Calculated properties

Crystal & Space group & Case & Functional & Remark & Result \\
\hline
Cu & Fm-3m & Ni-F pair (Ni on Cu's site and F on Cu's site), 108-site supercell & r2SCAN & - & Ni-F distance (in the most stable configuration found) 3.99 Å \\
gaseous SiCl3(acac) & - & name: (acetylacetonato)trichlorosilane & G0W0@ωB97X-D3(BJ)//ωB97X-D3(BJ) & - & binding energy of occupied level 7 (counted from the highest, with levels of like energy grouped) 11.9 eV; binding energy of occupied level 8 (counted from the highest, with levels of like energy grouped) 12.1 eV; binding energy of occupied level 9 (counted from the highest, with levels of like energy grouped) 12.4 eV; binding energy of occupied level 10 (counted from the highest, with levels of like energy grouped) 13.6 eV; binding energy of occupied level 11 (counted from the highest, with levels of like energy grouped) 13.6 eV; binding energy of occupied level 12 (counted from the highest, with levels of like energy grouped) 14.0 eV \\
β-Si$_{3}$N$_{4}$(0001) with surface densities of 6.0 NH$_{2}$/nm² and 6.0 NH/nm² & - & etch step (*N)2SiF2 + HF(g) + H2O(g) → (*N)SiF3 + *NH + H2O(g) (HF breaking the Si-N back bond, with H2O as the proton's relay; once the site has reacted with 1 HF; the site also has a dative bond to *NH2), periodic surface cell, 1.50 nm² in area & rev-vdW-DF2//r2SCAN+rVV10 & not checked against measurements; other bonds change too & reaction energy (from the separated reactants to the separated products, at the best site found) -1.47 eV \\
atomic H adsorbed on Al-terminated RuAl(100) precovered with 2.5 Me-amd per nm² & - & 1.61 nm² cell, Me-amd: N,N'-dimethylacetamidinate & rev-vdW-DF2 & this method missed its lab check on clean surfaces; the clean surface's cell may differ in width & change in adsorption energy from the clean surface (positive if weaker) -0.20 eV \\
hydroxylated bixbyite Y$_{2}$O$_{3}$(111), with 3.1 bridging OH per nm² & - & reaction OH* + N2H4 → NHNH2* + H2O (surface group's replacement), simulation box cross-sectional area: 1.94 nm2 & HSE06-D3(BJ)//r2SCAN+rVV10 & not checked against measurements & adsorption energy before reaction (negative if bound) -1.29 eV; reaction energy (from the separated reactants to the separated products) 0.28 eV; reaction energy (from the separated reactants to the separated products, at the best site found) 0.13 eV; reaction energy (from the separated reactants to the adsorbed products, before desorption) -0.49 eV; desorption energy of the gaseous product 0.78 eV \\
oxygen interstitial near the heterointerface of an amorphous HfO$_{2}$ film on amorphous InGaZn$_{4}$O$_{7}$ & - & depth 0.3 Å in amorphous HfO$_{2}$ measured from interface 2, 1 O bonds in the +2 charge state, 1 Hf + 1 In + 1 Zn bonds in the -2 charge state & HSE06 & one site in one model; this method missed its lab check & isotropic O-17 hyperfine coupling of the atom with the most spin (charge state -1) -55.2 MHz \\
In2O3 (Ia-3) with Mo on 1.56% of the In sites (4.8×10²⁰ cm⁻³) & - & periodic array of neutral dopants, site beside 6 O, at the undoped r2SCAN lattice, site symmetry -3, no spin-orbit coupling & LAK on r2SCAN geometries & not checked against measurements; another form is close in energy, and other methods may prefer it; dopant states pin the Fermi level, so the carrier count is an estimate & mean energy of the minority-spin Mo d level in the conduction band (above the valence band edge) 5.25 eV; bottom of the minority-spin Mo d level in the conduction band (above the valence band edge) 5.01 eV; top of the minority-spin Mo d level in the conduction band (above the valence band edge) 5.50 eV; filling of the minority-spin Mo d level in the conduction band 0.0 %; share on Mo of the minority-spin Mo d level in the conduction band 49 % \\
InGaZnO4 & - & recoiling O atom, layered, Ga/Zn-ordered structure, axes b < a < c, bonded to 2 Ga and 2 Zn, 182-atom cell at 0 K, kicked along [0.73 1 0.09], 38° from pointing at a bonded neighbour, on a line that passes 0.5 Å from the O atom 3.2 Å ahead, one trajectory after a recoil of 15.7 eV & r2SCAN & not checked against measurements & energy stored in the relaxed damage 5.80 eV \\
Si(111) with every atop Si site capped by one H atom & - & ordered monolayer of the alkene C13H27N (Si-H* + R-CH=CH2 → Si-CH2CH2R*, R = 11-aminoundecyl) & optB88-vdW on rev-vdW-DF2 geometries & this kind of calculation missed its lab check & packing density with the lowest energy per molecule (out of 3.13, 3.91 and 5.21) 3.91 molecules/nm² \\
wurtzite GaN & P6$_{3}$mc & zirconium on the gallium site (Zr$_{Ga}$), charge state +1 & PBEsol (partly with r2SCAN force constants) + T-matrix & not checked against measurements; the defect's scattering is probably a little low; a charged defect's resonance can depend on the cell's size; from a small supercell, whose images affect the defect strongly & lowest resonant phonon-scattering frequency (sharp or broad, from the scattering phase shifts) 3.7 THz \\
bare m-ZrO$_{2}$(-111) surface & - & F atom (bonded to Cl, and to Zr of the surface; one of 2 alike) of intact adsorbed ClF3, adsorbate coverage of 0.75 per nm² & r2SCAN on r2SCAN+rVV10 geometries & at best metastable, as a reacted form is lower; less sure, as electrons probably drifted into a level that the hole pulls down & Bader charge of F (with the core hole, counting its charge) 0.02 e; adsorbate's gain of Bader electrons with the core hole (which overstates the charge transfer) 0.32 \\
CH$_{3}$CHCH$_{3}$* → CH$_{3}$CCH$_{3}$* + H* on the Mo/Si-terminated (110) surface of tetragonal MoSi$_{2}$ & - & - & harmonic transition-state theory on r2SCAN+rVV10//rev-vdW-DF2 & the same calculation in rev-vdW-DF2 missed its lab check on barriers & log10 of the forward rate constant in s⁻¹ (200 °C) 5.6; log10 of the forward rate constant in s⁻¹ (300 °C) 6.9; log10 of the forward rate constant in s⁻¹ (400 °C) 7.8; log10 of the backward rate constant in s⁻¹ (300 °C, per site at unit coverages) 5.4 \\
S_Ir substitutional defect at the coincidence interface between IrAl(110) and O-terminated SiO$_{2}$(0001) (α-quartz) & - & optimal segregation site, A = 1.27 nm² per solute, coincidence lattice of 10:6 surface meshes, azimuthal rotation 0°, SiO$_{2}$ strained by 1.4% and -0.6% & r2SCAN & an idealized interface, with no sites tried inside the SiO2; the partner has distorted; the host has moments that may be an artifact & shortest S-Ir distance from the solute 2.32 Å; shortest S-Al distance from the solute 2.41 Å; shortest S-O distance from the solute 2.99 Å; Bader charge of the S solute -0.70 e; Hirshfeld magnetic moment of the S solute 0.00 μB; Voronoi volume of the S solute 21.9 Å³ \\
Cl on O's site in amorphous In-Zn oxide (In:Zn = 1:5) & - & at an O site originally bonded to Zn at 1.98 Å, Zn at 2.01 Å, In at 2.16 Å, In at 2.23 Å & DD-PBE0 & a learned potential made the glass; not checked against measurements; one site in one model; may include the glass's own relaxation & Fermi level, counted upwards from the conduction band minimum, at which the ion takes two electrons and parts into a neutral O vacancy and a distant ion (charge +1) 0.59 eV \\
amorphous indium gallium zinc oxide with an atomic ratio of In:Ga:Zn = 1:4:1 & - & Ga atom (with a share of the trapped electrons; neighbours O at 1.93, 1.94 and 1.94 Å; nearest metal Ga at 2.42 Å; 5.1 Å from the defect) at an O vacancy holding one H (charge -1; as H on metal; the missing O was bonded to 2 Ga; nearest metals Ga at 1.9 Å, Ga at 2.3 Å, Zn at 2.6 Å, Ga at 2.9 Å and Zn at 3.0 Å) & HSE06 on r2SCAN geometries & such values missed their lab check; a learned potential made the glass; metals trap two of the electrons, and in HSE06 such forms are almost never as stable as charge +1; the sign means little, as η is near 1 & quadrupole coupling C_Q of ⁷¹Ga -31.9 MHz; field-gradient asymmetry η 0.96 \\
BaTiO$_{3}$ (perovskite, 8 f.u. cell, 1 C in place of Ti) & - & space group R3m, zero stress, pseudocubic axes with a ≤ b ≤ c & r2SCAN+rVV10 & not checked against measurements; functionals give different forms of the perovskite cell; the cell is polar, so this may be a frozen ferroelectric's response; includes local shifts around the defects & ionic polarization from formal charges 39.3 μC/cm² \\
first transition state for Si–O bond cleavage in SiF$_{3}$-OSi(OH)$_{3}$ (SiO$_{2}$ cluster model) by HF in water & - & 6 further explicit waters, etchant at 1 mol/L, associative path; at this point: Si-F forms and H transfer & ωB97M-V/SMD//B3LYP-D4 & - & Si-O Wiberg bond order (bond to the leaving group) 0.78; intrinsic atomic orbital charge on the central Si 2.10 e; intrinsic atomic orbital charge on the leaving O -1.02 e; Si-F Wiberg bond order (forming bond) 0.12 \\
a-In-Zn-O (cation ratio In:Zn = 2:1) & - & O atom (bonded to 4 In; 2.66 Å from the defect) at an O vacancy holding one H (charge +1; as H on metal; the missing O was bonded to 3 In; nearest metals In at 2.1 Å, In at 2.2 Å, In at 2.5 Å, Zn at 3.1 Å and Zn at 3.1 Å) & LAK on r2SCAN geometries & such values missed their lab check; a learned potential made the glass & quadrupole coupling C_Q of ¹⁷O 1.22 MHz \\
NbN & P-6m2 & silver diffusing by the vacancy mechanism, substituting for Nb, as a complex with a vacant Nb site & r2SCAN & this method missed its lab check & activation energy of diffusion at a fixed vacancy concentration 2.17 eV \\
copper interstitial near the heterointerface of an amorphous Al$_{2}$O$_{3}$ film on amorphous InGaZnO$_{4}$ & - & 1.2 Å into the amorphous InGaZnO4 from interface 1, bonded to 4 O at charge +3, bonded to 3 O at charge +1, Fermi level at the VBM of amorphous InGaZnO4, against fcc Cu & HISS & one site in one model; a hybrid's energy for a metal is a doubtful reference; not checked against measurements & formation energy (charge +2) -4.95 eV; formation energy (charge +1) -2.51 eV \\
rutile TiO2 & P42/mnm & Ir on Ti's site, charge +2, spin 3/2, about D2h symmetry, nucleus: O with 3 Ti at 1.93 to 2.00 Å, 3.5 Å from the atom with the most spin, mean of 4 alike & DD-PBE0 on HSE06 geometries & the sign means little, as η is near 1 & quadrupole coupling eQVzz/h of ¹⁷O 1.27 MHz \\
a-In-Ga-O (cation ratio In:Ga = 1:2) & - & Ga atom (bonded to 4 O; 2.50 Å from the defect) at interstitial H (charge -1; as a hydroxyl; nearest metals Ga at 2.4 Å, Ga at 2.4 Å, Ga at 2.5 Å, In at 2.6 Å and Ga at 3.1 Å) & HSE06 on r2SCAN geometries & such values missed their lab check; a learned potential made the glass; metals trap two of the electrons, and in HSE06 such forms are almost never as stable as charge +1; includes a lasting rearrangement of the glass & quadrupole coupling C_Q of ⁷¹Ga 14.3 MHz \\
gaseous Ti(NHMe)(NMe2)3 & - & name: tris(dimethylamido)(methylamido)titanium & binary-encounter-Bethe (BEB) theory on G0W0 levels//ωB97X-D3(BJ) & not checked against measurements & total electron-impact ionization cross section at 50 eV 35.5 Å²; total electron-impact ionization cross section at 70 eV 37.4 Å²; total electron-impact ionization cross section at 100 eV 36.2 Å²; total electron-impact ionization cross section at 200 eV 28.7 Å²; total electron-impact ionization cross section at 500 eV 16.8 Å²; total electron-impact ionization cross section at 1000 eV 10.2 Å² \\
reaction Ni(EtCp)2* → Ni(cyclo[C(CHCH3)CHCHCHCH])(EtCp)* + H* on Ni/Si-terminated NiSi(010) (axes b < a < c) & - & - & harmonic transition-state theory on r2SCAN+rVV10//rev-vdW-DF2 & the same calculation in rev-vdW-DF2 missed its lab check on barriers & log10 of the forward rate constant in s⁻¹ (200 °C) 5.9; log10 of the forward rate constant in s⁻¹ (300 °C) 7.1; log10 of the forward rate constant in s⁻¹ (400 °C) 8.0; log10 of the reaction probability per collision from the gas (300 °C) 0.0 \\
(100) surface of molybdenum, initially bare, with 7.6 chlorine atoms added per square nanometer & - & recoil ejection of Cl from the surface, 0.79 nm² slab at 0 K, outermost Cl with 2 bonds to substrate Mo, launched at 4.761 eV along the outward normal, single run & r2SCAN molecular dynamics & - & force pulling the Cl back (at 10.32 fs) 2.28 eV/Å; force pulling the Cl back (at 22.79 fs) 2.05 eV/Å; force pulling the Cl back (at 37.9 fs) 1.47 eV/Å; force pulling the Cl back (at 53.11 fs) 0.95 eV/Å; force pulling the Cl back (at 74.75 fs) 0.54 eV/Å \\
hydroxyl-covered α-Al$_{2}$O$_{3}$(0001) bearing 5.1 bridging and 5.1 terminal OH per nm² & - & surface O atom (bonded to 3 Al; accepting an H bond from O; 2.4 Å below the adsorbate-free surface's top heavy atom) beside intact adsorbed pyridine, adsorbate coverage of 0.73 per nm² & r2SCAN+rVV10 & a bond of the surface opens & shortest bond length O-Al 1.77 Å; longest bond length O-Al 1.91 Å; hydrogen-bond length from H to its acceptor (accepted from O) 1.53 Å \\
one H substituting for O in amorphous In-Ga-Mg oxide (In:Ga:Mg = 1:1:1) & - & one H–In bond (1.80 Å) and one H–Mg bond (2.06 Å), first O neighbour of H at 2.58 Å, defect in the -1 charge state & r2SCAN & a learned potential made the glass; this method's wavenumbers just missed their lab check & highest harmonic wavenumber of H 1582 cm-1; Bader charge of H -0.52 e \\
interstitial Si near the interface of SiO2 on Si(001) (model 3) & - & 2.3 Å inward from interface 1 in amorphous SiO$_{2}$, bonded to 2 O + 2 Si at q = +2 and to 3 Si at q = -2 & TASK & one site in one model; includes a wider rearrangement of the stack; the defect moves or rebonds away from this site; not converged with the cell's size; its depth differs with its charge; the same calculation in HSE06 missed its lab check & effective correlation energy U (charge +1) -1.95 eV; effective correlation energy U (charge 0) 4.97 eV; effective correlation energy U (charge -1) -0.75 eV \\
V_N near the Al$_{2}$O$_{3}$/Al$_{0.25}$Ga$_{0.75}$N(0001) interface & - & interface 2: N-polar Al$_{0.25}$Ga$_{0.75}$N(000-1) against Al$_{2}$O$_{3}$, site 3.5 Å into Al$_{0.25}$Ga$_{0.75}$N with 4 Ga neighbours & HSE06 & one site in one model; this method missed its lab check & isotropic Ga-69 hyperfine coupling of the atom with the most spin (charge state 0) 563.9 MHz \\
cubic In$_{2}$O$_{3}$ & - & manganese on the indium site (Mn$_{In}$), C2-symmetric In site, charge +2, 2 unpaired electrons, free-carrier scattering excluded & PBEsol (partly with r2SCAN force constants) + T-matrix and Boltzmann transport & the same calculation in r2SCAN missed its lab check on dopants that give free carriers; the defect's scattering is probably a little low; leaves out scattering by the defect's spin or reorientation & lattice thermal conductivity at 300 K (1e17 defects/cm³) 12.8 W/(m K); lattice thermal conductivity at 300 K (1e18 defects/cm³) 12.8 W/(m K); lattice thermal conductivity at 300 K (1e19 defects/cm³) 12.6 W/(m K); lattice thermal conductivity at 300 K (1e20 defects/cm³) 11.1 W/(m K); lattice thermal conductivity at 300 K (1e21 defects/cm³) 7.20 W/(m K) \\
gaseous Hf(OMe)3(OSiMe3)⁻ & - & doublet, anion of: trimethoxo(trimethylsiloxo)hafnium & ωB97X-D3(BJ) & the ion is at best metastable & zero-point energy 6.474 eV \\
amorphous phase of Co$_{50}$Ti$_{50}$ & - & melt-quenched, ferromagnetic initial moments & PBEsol & a learned potential made the glass & rough share of the projected density of states at the Fermi level (on Co) 55 %; rough share of the projected density of states at the Fermi level (on Ti) 45 % \\